Simulation summary

Al₂O₃ on a 4H-SiC(0001) substrate, Al atom (bonded to 3 O at 1.81 to 1.91 Å and 1 Al at 2.48 Å; 1.9 Å from the defect's centre; 5.0 Å into the amorphous Al2O3 from the interface at the C face (000-1) of 4H-SiC) at an O vacancy (charge 0; 5.3 Å into the amorphous Al2O3 from the interface at the C face (000-1) of 4H-SiC) in a stack by HSE06 ΔSCF (remark: atoms' shifts narrowly missed their lab check; one small model of the interface; the frozen core made Al's shifts 12% off in test molecules) -> ΔBE (Al 2p, same atom, with defect minus without) -1.53 eV